rock-salt YN (Fm-3m), Si on N's site
functional: HSE06
transition level above valence band (+2/+1): 0.33 eV
transition level below conduction band (+2/+1): 0.77 eV
transition level above valence band (+1/0): 0.68 eV
transition level below conduction band (+1/0): 0.41 eV
transition level above valence band (0/-1): 1.02 eV
transition level below conduction band (0/-1): 0.07 eV

monoclinic AlPS4 (C2/m)
functional: r²SCAN+rVV10
nearest neighbours (P–S): 2.03 Å
nearest neighbours (Al–S): 2.36 Å